First-principles data

Crystal; System; Method; Remark; Result
bare Mo(110); "reaction MoCl5 → MoCl4* + Cl* at a full inhibitor layer of methanethiol (bound by MeSH → CH3S* + ½ H2; 7.8 per nm²), 1.54 nm² cell, gas at 10 Pa"; transition-state theory on optB88-vdW//r²SCAN+rVV10; "not checked against measurements; a product has no bond to the surface, and might desorb; an unconfirmed saddle; each molecule is taken to wait as the bound ion; the adsorbed precursor is ionized, so this holds only at about one per cell; the product can fall back, so it assumes a further step that takes 1 s; with estimated vibrations"; "log10 of the net rate per site in s⁻¹, ignoring competing reactions (250 °C) -13.7; log10 of the net rate per site in s⁻¹, ignoring competing reactions (400 °C) -10.9; log10 of the net rate per site in s⁻¹, ignoring competing reactions (550 °C) -9.3"
a-Al2O3 with an OH site density of 7.2 sites/nm²; "reaction O-H* + MoCl5 → O-MoCl4* + HCl at a full inhibitor layer of pyrrole (bound by pyrrole + OH* → C4H4N* + H2O; 2.7 per nm²), 1.11 nm² slab cell, gas phase at 10 Pa"; transition-state theory on r²SCAN+rVV10; "not checked against measurements; from a constrained structure, not a true saddle; one patch of a glass that a learned potential made; the separated products may be too high; the slab has a lower form; the true top may be higher; with estimated vibrations"; "log10 of the net rate per site in s⁻¹, ignoring competing reactions (250 °C) 4.1; log10 of the net rate per site in s⁻¹, ignoring competing reactions (400 °C) 3.9; log10 of the net rate per site in s⁻¹, ignoring competing reactions (550 °C) 3.2"
bare TiN(100) slab; "reaction SiH2I2 → SiH2I* + I* at a full inhibitor layer of butanethiol (bound by BuSH → C4H9S* + ½ H2; 5.6 per nm²), less one molecule per cell,, 1.78 nm² slab cell, gas phase at 10 Pa"; transition-state theory on r²SCAN+rVV10; "not checked against measurements; from a constrained structure, not a true saddle; the product can fall back, so it assumes a further step that takes 1 s; the reference layer relaxed to a lower form; the top may be a constrained point on the way into the layer; with estimated vibrations"; "log10 of the net rate per site in s⁻¹, ignoring competing reactions (250 °C) -7.7; log10 of the net rate per site in s⁻¹, ignoring competing reactions (400 °C) -8.9; log10 of the net rate per site in s⁻¹, ignoring competing reactions (550 °C) -9.6"
clean W(110); "reaction [C4H10O3P]* + Mo(PhEt)2 → [C4H10O3P]Mo(PhEt)* + PhEt (Mo(PhEt)2 = bis(ethylbenzene)molybdenum) at a full inhibitor layer of butylphosphonic acid (bound by BuPO3H2 → PC4H10O3* + ½ H2; 5.4 per nm²), less one molecule per cell,, 1.48 nm² slab cell, gas phase at 10 Pa"; transition-state theory on r²SCAN+rVV10; "not checked against measurements; from a constrained structure, not a true saddle; the reference layer relaxed to a lower form; with estimated vibrations"; "log10 of the net rate per site in s⁻¹, ignoring competing reactions (150 °C) -33.2; log10 of the net rate per site in s⁻¹, ignoring competing reactions (250 °C) -27.5; log10 of the net rate per site in s⁻¹, ignoring competing reactions (350 °C) -23.5"
amorphous MoO3 with 4.1 OH per nm² (a model of molybdenum's native oxide), carrying the product of O-H* + MoO2Cl2 → O-MoO2Cl* + HCl; reaction MoO2Cl* + H2 → MoHO2* + HCl, 1.46 nm² slab cell, gas phase at 10 Pa; transition-state theory on optB88-vdW//r²SCAN+rVV10; "not checked against measurements; an approximate top, which may be no true saddle; one patch of a glass that a learned potential made; the precursor's own reaction is doubtful; with estimated vibrations"; "log10 of the net rate per site in s⁻¹, ignoring competing reactions (150 °C) -12.7; log10 of the net rate per site in s⁻¹, ignoring competing reactions (250 °C) -9.7; log10 of the net rate per site in s⁻¹, ignoring competing reactions (350 °C) -7.7; log10 of the net rate per site in s⁻¹, ignoring competing reactions (450 °C) -6.3"
amorphous SiO2 with 4.1 OH per nm²; "reaction O-H* + AlMe2(OiPr) → O-AlMe2* + iPrOH (AlMe2(OiPr) = isopropoxodimethylaluminium) at a full inhibitor layer of bis(dimethylamino)dimethylsilane (bound by SiMe2(NMe2)2 + H* → SiC4H12N* + C2H7N; 2.1 per nm²), 1.45 nm² cell, gas at 10 Pa"; transition-state theory on HSE06-D3(BJ)//r²SCAN+rVV10; "not checked against measurements; from a constrained structure, not a true saddle; one patch of a glass that a learned potential made; the slab has a lower form; the top may be a constrained point on the way into the layer; with estimated vibrations"; "log10 of the net rate per site in s⁻¹, ignoring competing reactions (150 °C) 3.8; log10 of the net rate per site in s⁻¹, ignoring competing reactions (250 °C) 2.5; log10 of the net rate per site in s⁻¹, ignoring competing reactions (350 °C) 1.6"
non-crystalline Si3N4 with 4.3 surface NH2 and 4.3 surface NH per square nanometer; reaction CF3COOH → C2O2F3* + H*, 1.16 nm² slab cell, gas phase at 10 Pa; transition-state theory on HSE06-D3(BJ)//r²SCAN+rVV10; "r2SCAN+rVV10 missed its lab check on sticking probabilities; its edge-sharing tetrahedra may be unusually reactive; no saddle was found; one patch of a glass that a learned potential made; the product can fall back, so it assumes a further step that takes 1 s; the slab has a lower form"; "log10 of the net rate per site in s⁻¹, ignoring competing reactions (150 °C) 2.1; log10 of the net rate per site in s⁻¹, ignoring competing reactions (250 °C) -0.9; log10 of the net rate per site in s⁻¹, ignoring competing reactions (350 °C) -3.0; log10 of the net rate per site in s⁻¹, ignoring competing reactions (450 °C) -4.4"
bare Ru(0001); reaction MoO2Cl2 → MoOCl* + O* + Cl* (in which further bonds part too), 1.01 nm² cell, gas at 10 Pa; transition-state theory on r²SCAN+rVV10; "this method missed its lab check on sticking probabilities; a higher saddle may lie on the way; other bonds change too; the adsorbed molecule has a nearly broken bond; the product can fall back, so it assumes a further step that takes 1 s; the saddle may be that of another motion; with estimated vibrations"; "log10 of the net rate per site in s⁻¹, ignoring competing reactions (150 °C) 0.6; log10 of the net rate per site in s⁻¹, ignoring competing reactions (250 °C) 0.5; log10 of the net rate per site in s⁻¹, ignoring competing reactions (350 °C) 0.5; log10 of the net rate per site in s⁻¹, ignoring competing reactions (450 °C) 0.4"
a-HfO2 with an OH site density of 6.7 sites/nm²; "reaction C5HF6O2* + H* → Hhfac at a full inhibitor layer of hexafluoroacetylacetone (enol) (bound by Hhfac + OH* → C5HO2F6* + H2O; 2.5 per nm²), surface cell area 1.19 nm²"; transition-state theory on r²SCAN+rVV10; "this method missed its lab check on layers' densities and losses; one patch of a glass that a learned potential made"; "log10 of the net rate per site in s⁻¹, ignoring competing reactions (150 °C) -8.5; log10 of the net rate per site in s⁻¹, ignoring competing reactions (250 °C) -3.5; log10 of the net rate per site in s⁻¹, ignoring competing reactions (350 °C) -0.7; log10 of the net rate per site in s⁻¹, ignoring competing reactions (450 °C) 1.3"
amorphous Si2N2O (1.7 NH2/nm², 3.4 OH/nm², 3.4 NH/nm²); reaction N-H* + MoOCl4 → N-MoOCl3* + HCl, 1.18 nm² slab cell, gas phase at 10 Pa; transition-state theory on rev-vdW-DF2//r²SCAN+rVV10; "this method missed its lab check on sticking probabilities; a lower path may exist; its edge-sharing tetrahedra may be unusually reactive; its electronic state is in doubt; one patch of a glass that a learned potential made; other bonds change too; the slab has a lower form; with estimated vibrations"; "log10 of the net rate per site in s⁻¹, ignoring competing reactions (150 °C) -0.6; log10 of the net rate per site in s⁻¹, ignoring competing reactions (250 °C) -0.8; log10 of the net rate per site in s⁻¹, ignoring competing reactions (350 °C) -0.9; log10 of the net rate per site in s⁻¹, ignoring competing reactions (450 °C) -1.0"
Cu2O(100) with a bridging OH density of 5.6 nm⁻², as a model of the native oxide on Cu; reaction O-H* + RuCp2 → O-Ru(C5H5)* + CpH (RuCp2 = bis(cyclopentadienyl)ruthenium), 1.43 nm² slab cell, gas phase at 10 Pa; transition-state theory on HSE06-D3(BJ)//r²SCAN+rVV10; "r2SCAN+rVV10 missed its lab check on sticking probabilities; with estimated vibrations"; "log10 of the net rate per site in s⁻¹, ignoring competing reactions (150 °C) -16.5; log10 of the net rate per site in s⁻¹, ignoring competing reactions (250 °C) -13.2; log10 of the net rate per site in s⁻¹, ignoring competing reactions (350 °C) -11.0; log10 of the net rate per site in s⁻¹, ignoring competing reactions (450 °C) -9.4"
hydroxylated m-ZrO2(-111), bridging OH coverage 4.5 nm⁻²; "reaction O-[C3H9Si]* + Hf(NMe2)4 → O-Hf(NMe2)3* + [C3H9Si]NMe2 (Hf(NMe2)4 = tetrakis(dimethylamido)hafnium) at a full inhibitor layer of (dimethylamino)trimethylsilane (bound by SiMe3(NMe2) + H* → SiC3H9* + C2H7N; 3.0 per nm²), less one molecule per cell,, 1.33 nm² slab cell, gas phase at 10 Pa"; transition-state theory on HSE06-D3(BJ)//r²SCAN+rVV10; "not checked against measurements; from a constrained structure, not a true saddle; the separated products may be too high; with estimated vibrations"; "log10 of the net rate per site in s⁻¹, ignoring competing reactions (150 °C) -17.1; log10 of the net rate per site in s⁻¹, ignoring competing reactions (250 °C) -15.0; log10 of the net rate per site in s⁻¹, ignoring competing reactions (350 °C) -13.6"
bare Si0.5Ge0.5(100), with buckled dimers (p(2×2)); reaction PCl3 → PCl2* + Cl*, 1.22 nm² cell, gas at 10 Pa; transition-state theory on rev-vdW-DF2//r²SCAN+rVV10; "this method missed its lab check on sticking probabilities; an upper limit; no saddle was found; one random arrangement of the alloy"; "log10 of the net rate per site in s⁻¹, ignoring competing reactions (150 °C) 4.3; log10 of the net rate per site in s⁻¹, ignoring competing reactions (250 °C) 4.3; log10 of the net rate per site in s⁻¹, ignoring competing reactions (350 °C) 4.3; log10 of the net rate per site in s⁻¹, ignoring competing reactions (450 °C) 4.1"
wurtzite CoO(0001) with 5.7 bridging OH per nm² (a model of cobalt's native oxide); "reaction O-H* + HfCl4 → O-HfCl3* + HCl at a full inhibitor layer of butanethiol (bound by BuSH + OH* → C4H9S* + H2O; 5.7 per nm²), less one molecule per cell,, 1.40 nm² cell, gas at 10 Pa"; transition-state theory on HSE06-D3(BJ)//r²SCAN+rVV10; "not checked against measurements; from a constrained structure, not a true saddle; the top may be a constrained point on the way into the layer; with estimated vibrations"; "log10 of the net rate per site in s⁻¹, ignoring competing reactions (150 °C) -3.2; log10 of the net rate per site in s⁻¹, ignoring competing reactions (250 °C) -2.5; log10 of the net rate per site in s⁻¹, ignoring competing reactions (350 °C) -2.1"
clean Cu(111); reaction Si(nPr)Cl3 → Si(nPr)Cl2* + Cl* (Si(nPr)Cl3 = trichloro(propyl)silane), 0.88 nm² slab cell, gas phase at 10 Pa; transition-state theory on optB88-vdW//r²SCAN+rVV10; "r2SCAN+rVV10 missed its lab check on sticking probabilities; the product can fall back, so it assumes a further step that takes 1 s"; "log10 of the net rate per site in s⁻¹, ignoring competing reactions (150 °C) -3.9; log10 of the net rate per site in s⁻¹, ignoring competing reactions (250 °C) -3.3; log10 of the net rate per site in s⁻¹, ignoring competing reactions (350 °C) -4.0; log10 of the net rate per site in s⁻¹, ignoring competing reactions (450 °C) -5.2"